{"formula": "Ti3ZnGa3Ge2", "sg": "P-62m, No. 189", "xc": "PBEsol", "lowest optical phonon frequency at Γ (imaginary shown as negative) [cm-1]": 78.82}
{"formula": "TaNb2Au6Al3", "sg": "Cmmm, No. 65", "xc": "PET-OMAD-S (machine-learned potential)", "lowest optical phonon frequency at Γ (imaginary shown as negative) [cm-1]": 57.35}